DFT results

According to PET-MAD-S 1.6 (machine-learned potential), orthorhombic Ta5TiC6 (#47) has a wavenumber of the lowest-lying optical phonon at the Brillouin zone centre (negative if imaginary) of 76.06 cm-1. At the MACE-MPA-0 (machine-learned potential) level, Cr3Mn3Bi2 (P-6m2) shows a wavenumber of the lowest-lying optical phonon at the Brillouin zone centre (negative if imaginary) of 61.69 cm-1. At the DFT-PBEsol level, SrCaTi2O6 (I-42m) (+1.5% shear strain between [100] and [001]) shows a wavenumber of the lowest-lying optical phonon at the Brillouin zone centre (negative if imaginary) of -58.24 cm-1. According to CHGNet 0.3.0 (machine-learned potential), orthorhombic SnPb3S4 (#65) has a wavenumber of the lowest-lying optical phonon at the Brillouin zone centre (negative if imaginary) of 25.82 cm-1. At the optB88-vdW level, 2H-TaS2 (#194) shows a wavenumber of the lowest-lying optical phonon at the Brillouin zone centre (negative if imaginary) of 23.57 cm-1. According to DFT-PBEsol, wurtzite GaN has a wavenumber of the lowest-lying optical phonon at the Brillouin zone centre (negative if imaginary) of 136.2 cm-1. At the DFT (LDA) level, trigonal TiSnSe4 (#156) (+1.5% uniaxial strain along [0001]) shows a wavenumber of the lowest-lying optical phonon at the Brillouin zone centre (negative if imaginary) of 17.91 cm-1. According to DFT-PBEsol, trigonal ScInGaN3 (#156) has a wavenumber of the lowest-lying optical phonon at the Brillouin zone centre (negative if imaginary) of 110.2 cm-1, a mean high-frequency relative permittivity of 9.458 and a static refractive index n(0) averaged over directions of 3.075. At the DFT-PBEsol level, orthorhombic In2GaSb2As (#44) shows a wavenumber of the lowest-lying optical phonon at the Brillouin zone centre (negative if imaginary) of 40.06 cm-1. According to PET-MAD-S 1.6 (machine-learned potential), cubic Rb2PbClF6 (#225) has a wavenumber of the lowest-lying optical phonon at the Brillouin zone centre (negative if imaginary) of -91.15 cm-1. At the rigid-ion Morse (force field) level, orthorhombic Sn3SiO8 (#71) shows a wavenumber of the lowest-lying optical phonon at the Brillouin zone centre (negative if imaginary) of 130.5 cm-1. At the PET-MAD-S 1.6 (machine-learned potential) level, orthorhombic SiSn (#51) (+1.5% biaxial strain in the (001) plane) shows a wavenumber of the lowest-lying optical phonon at the Brillouin zone centre (negative if imaginary) of 76.67 cm-1. According to DFT-PBE, trigonal Cd2AsCl (#156) has a wavenumber of the lowest-lying optical phonon at the Brillouin zone centre (negative if imaginary) of 30.55 cm-1. According to DFT (LDA), SiGe (P3m1) has a wavenumber of the lowest-lying optical phonon at the Brillouin zone centre (negative if imaginary) of 74.26 cm-1. According to DFT-PBE, Pb2SeTe (R-3m) has a wavenumber of the lowest-lying optical phonon at the Brillouin zone centre (negative if imaginary) of 26.77 cm-1. According to SevenNet-0 (machine-learned potential), tetragonal RuFeAl2 (#123) has a wavenumber of the lowest-lying optical phonon at the Brillouin zone centre (negative if imaginary) of 137.5 cm-1.